Simulation summary

Calculations on BaAu2P4 (No. 70) with HSE06 yield a computed electronic band gap of 0.68 eV. Calculations on a (10-14)-oriented surface of As4SeS2 (No. 166) with r2SCAN+D4 (remark: perhaps lowered by a distortion) yield a γ_surf of 0.41 J m⁻². With r2SCANh, we obtain for Zn4Ti5GeO16 (No. 8) a computed smallest direct gap of 3.48 eV, a computed band gap with SOC of 3.40 eV, a density of 4.94 g/cm^3 and a signed distance to the hull of all other phases (positive above) of 59 meV per atom. In experiments on AgInO2 (R-3m), the band gap is 2.0 eV. With r2SCAN, we obtain for 2H-AgInO2 (P63/mmc) a computed electronic band gap of 0.75 eV. Calculations on Ca16Al24Cr3NbO64 (No. 82) with r2SCAN yield a density of 2.65 g/cm^3, a signed distance to the hull of all other phases (positive above) of 46 meV per atom, a cohesive energy of 6.08 eV atom⁻¹ and a N(E_F) of 0.19 per eV per atom. Calculations on a dilute Mn solute in ScHf6N8 (Fm-3m) with r2SCAN yield a Mn solution energy E_sol of -0.05 eV, an E_sol(Mn) at the solubility limit of -0.05 eV and a relaxation volume of the Mn solute of -4.1 Å3. With r2SCAN, we obtain for an isolated H impurity in Ti2V2C3 (No. 12) a ΔH_sol(H on C site) of 0.09 eV, an E_sol(H_C) at the solubility limit of 0.99 eV and a ΔV per H-for-C substitution of -2.3 Å3. Calculations on Cs3RbEu4Mo8O32 (No. 5) with r2SCAN (remark: the magnetic order is undecided) yield a maximum on-site magnetic moment of 5.93 Bohr magnetons, a J_s of 0.36 T and a ferromagnetic stabilization energy relative to the lowest competing magnetic order of 0.0 meV per magnetic atom. With r2SCAN, we obtain for a (101)-oriented surface of Ti4Co4Ge7 (No. 139) (spin-restricted) a γ_surf of 1.81 J m⁻². Calculations on an isolated Mg impurity in WC-type tantalum(III) nitride with r2SCAN yield a ΔH_sol(Mg on Ta site) of 0.93 eV, an E_sol(Mg_Ta) at the solubility limit of 2.93 eV and a ΔV per Mg-for-Ta substitution of -0.6 Å3. With r2SCAN, we obtain for a (110)-oriented surface of Sc2Ir5B3 (No. 127) a γ_surf of 1.71 J m⁻². Calculations on a (001)-oriented surface of stannite copper cadmium germanium selenide with the study of adsorption in HSE06 (starting from r2SCAN's structures) yield a HSE06 adsorption energy of CO of -0.40 eV. Calculations on EuMgPd (No. 62) with r2SCAN+rVV10 (remark: the magnetic order is undecided) yield a maximum on-site magnetic moment of 6.81 Bohr magnetons, a J_s of 1.20 T, a magnitude of the spin polarization at the Fermi level of 43 % and a ferromagnetic stabilization energy relative to the lowest competing magnetic order of 2 meV per magnetic atom. Calculations on a (101)-oriented surface of Li2PbGeS4 (No. 121) with r2SCAN+rVV10 yield an ionisation energy of 5.44 eV. With r2SCANh, we obtain for BiZn8Ta7O28 (No. 8) a magnetic moment per atom of 0.00 μ_B/atom. Calculations on Zn2Ga2O5 (No. 160) with HSE06 yield a computed electronic band gap of 3.00 eV. Calculations on a (001)-oriented surface of Sr2Ag(AsO4)2 (No. 12) with the study of adsorption in HSE06+D4 (starting from r2SCAN's structures) yield a HSE06-D4 E_ad of H of -1.73 eV. With r2SCAN, we obtain for a (012)-oriented surface of Zr2NiGe (No. 11) (slab: large) a H adsorption energy (r2SCAN) of -1.03 eV. Calculations on LaPSe4 (P21/m) with rev-vdW-DF2 yield a magnetic moment per atom of 0.00 μ_B/atom. Calculations on Ba2AgGa7 (No. 115) with r2SCAN yield a volume per atom of 22.6 Å3/atom. With r2SCAN, we obtain for Nb3Be2B2 (No. 71) a computed electronic band gap of 0.00 eV. With r2SCAN, against HSE06's band edges, we obtain for Au on Hg's site in HgZn3S4 (Pmn21) an acceptor level above the VBM of 0.97 eV and an energy separation between the deepest defect level and the nearest band edge of 0.97 eV. With r2SCAN, we obtain for Y5Al3C4 (No. 127) an E_form of -0.52 eV atom⁻¹. With r2SCAN, we obtain for MgCdZn2O4 (No. 121) a density of 5.39 g/cm^3, a signed distance to the hull of all other phases (positive above) of 72 meV per atom and a cohesive energy of 3.94 eV atom⁻¹.